Calculated properties

compound, case, method, remark, transition-state electronic energy relative to the separated reactants (singlet path) [kJ/mol]
gas-phase protolysis Cu(hfac)(cod) + HCl → Cu(cod)Cl + Hhfac, "Hhfac: hexafluoroacetylacetone (enol), cod: 1,5-cyclooctadiene, hfac: hexafluoroacetylacetonate", ωB97M-V on a saddle from the learned potential OrbMol-v2, not checked against measurements; DFT didn't confirm this saddle, -3.3